Crystal & Symmetry & System & Method & Result \\
\hline
ordered Ga$_{0.75}$Al$_{0.25}$P & P-4m2, No. 115 & ε$_{biax}$ = -1.5% in the (001) plane & SevenNet-0 (machine-learned potential) & ΔE vs. the undeformed cell 2.710 meV/atom; average in-plane stress (tensile positive) -1.395 GPa \\
Bi1 Ca2 O1 Sb1 Sr2 & I4mm, No. 107 & ε_[001] = -1%, uniaxial & MACE-MPA-0 (machine-learned potential) & ΔE vs. the undeformed cell 0.688 meV/atom; uniaxial stress (tension positive) -0.759 GPa \\
RbTaF$_{6}$ (rubidium hexafluorotantalate) & Fm-3m, No. 225 & ε_[001] = +2%, uniaxial & DFT (PBEsol) & ΔE vs. the undeformed cell 0.919 meV/atom; uniaxial stress (tension positive) 0.521 GPa \\
Ga2 In1 N3 & Imm2, No. 44 & under biaxial strain of +2% in the (100) plane, other dimensions fixed & DFT (r2SCAN) & ΔE vs. the undeformed cell 12.68 meV/atom; average in-plane stress (tensile positive) 7.903 GPa \\